First-principles data

According to r2SCAN, IrFe4Ru4 (I4/mmm) (remark: doubtful) has a formation energy of 0.1 eV/atom.
At the r²SCAN+D4 level, Hg2Zn3S4Se (Cm) (remark: doubtful: it includes the strain energy of another functional's geometry) shows a formation energy of -0.7 eV/atom.